[WC] CrCo2Ge (space group Fm-3m), (110) surface, 6.0 Å film: work function = 4.48 eV
[vdW-DF2] Sc2Zr3C4 (110) (space group C2/m, #12), 12.5 Å film: work function = 3.28 eV